Simulation summary

Formula, Space group, System, Functional, Calculated bandgap energy [eV]
tetragonal BeCdSe2, P-4m2, ε_biax = +0.5% in the (001) plane, r2SCAN+D3(BJ), 2.08
trigonal SnGeSi4, P3m1, P = 4 GPa, GW (G₀W₀@r2SCAN), 0.61
ScCo2Si2, I4/mmm, -, DFT (PBEsol), 0.00
ScZnAlO4, R3m, +2.4% uniaxial strain along [0001], DD-RSH-CAM, 6.47
cubic Pd7Zn, Fm-3m, -, MS0, 0.00
Sr2CdSe2F2, P-4m2, -, hybrid DFT (HSE06), 2.95
tetragonal SrMgZn5, I-4m2, -, DFT (PBEsol), 0.00
beta-HfMo2O8, C2/c, ε_biax = -1% in the (001) plane, DFT (r2SCAN), 3.30